[hybrid DFT (HSE06)] BaAlBO3F2(10-10) surface (P-62c, no. 190), terminated by half a plane of Ba, with O beneath, from the bulk band edges: electron affinity = -1.19 eV
[hybrid DFT (HSE06)] zinc-blende CdTe (F-43m), As on Te's site next to Cl on Te's site (remark: the host may rearrange around As_Te–Cl_Te(+2)): total magnetisation (charge state +2) = 0 μB
[hybrid DFT (HSE06)] AlAs, titanium diffusing interstitially, zinc-blende, singly positive, unpaired electrons: 3: Em (3D) = 1.98 eV
[hybrid DFT (HSE06)] LiGaO2 (Pna21), (110) surface, ending in LiO over Li, from the bulk band edges: ionization potential (IP) = 8.02 eV
[r2SCAN+U] wolframite-type MoNiO4 (P2/c, no. 13), V_Ni^{0} center, Ni-rich limit: E_form = 5.23 eV
[r2SCAN with HSE06 band edges] Sn2Ba3 (P4_32_12, no. 96), B_Sn center, in the growth environment that most promotes this defect: defect formation energy at mid-gap = 3.44 eV
[r2SCAN with HSE06 band edges] FeNbSb half-Heusler, V_Sb center, in the growth environment that most promotes this defect: defect formation energy at mid-gap = 5.62 eV
[r2SCAN+rVV10] TaIn2TlCl8 (P-1, no. 2): shortest Ta–Cl distance = 2.33 Å, shortest In–Cl distance = 2.75 Å, shortest Tl–Cl distance = 3.07 Å
[r2SCAN with HSE06 band edges] Ga4SiO8 (C2/m, no. 12), V_Ga center, 4i site at (0.46, 0, 0.28): zero-phonon transition energy for electron capture by the q = -2 defect = 1.70 eV, Franck–Condon shift for electron capture at charge -2 = 1.40 eV, mean phonon energy ħω for electron capture at q = -2 = 75 meV, lower bound on the HR factor for electron capture at charge -2 = 18.8, classical barrier for electron capture by multiphonon emission at a center of charge -2 = 0.02 eV
[hybrid DFT (HSE06)] C5H5AgClN3O3 (P21212), F on O's site, site 4c at 0.13 0.4 0.53: charge-state transition level (+1/0) referenced to the VBM = 0.41 eV, charge-state transition level (+1/0) under the CBM = 3.31 eV, charge-state transition level (0/−1) referenced to the VBM = 1.03 eV, charge-state transition level (0/−1) under the CBM = 2.69 eV
[r2SCAN+rVV10 with HSE06 band edges] alpha-V2O5 (Pmmn), interstitial H: luminescence band width at 300 K for capture of a hole by the defect with charge 0 = 0.41 eV
[DFT (r2SCAN)] zinc-blende GaAs (F-43m, no. 216), (Sn_Ga–B_Ga) defect complex: relative energy of the most stable configuration found at 5.67 Å separation (q = +1, closest pair set to zero) = 0.03 eV
[r2SCAN+rVV10] Ta3K2Cl9 (C2/m, no. 12), V_K^{0} center, K-rich limit: E_form = 3.34 eV
[DFT (r2SCAN)] MnY3B7(0 1 0) surface (Cmcm, no. 63), terminated by 2 B, with 2 Y beneath: electron work function = 3.62 eV
[r2SCAN+rVV10] OsOCl2 (Immm, no. 71): area-normalized exfoliation energy = 18.4 meV/Å^2, E_exf per atom = 61 meV per atom, monolayer E_vac − E_VBM = 5.51 eV, monolayer electron affinity = 4.78 eV
[r2SCAN with HSE06 band edges] α-W2La2O9, W_i center: unpaired electron number in the q = 0 state = 0.00